{"formula": "Cr4ZnC2P", "sg": "P-6m2", "case": "Al substituting for Zn, 1 in 4", "xc": "GGA-PBEsol", "electronic DOS in a window of about ±0.4 eV centered on the Fermi energy [states/eV per atom]": 0.897, "spin polarization P close to the Fermi level [%]": 0.78, "total spin magnetic moment of the cell [μ_B]": 0.233, "highest spin magnetic moment among all atomic sites [μ_B]": 0.183}
{"formula": "MoN", "sg": "P63/mmc", "xc": "r²SCAN+SOC", "electronic DOS in a window of about ±0.4 eV centered on the Fermi energy [states/eV per atom]": 0.390}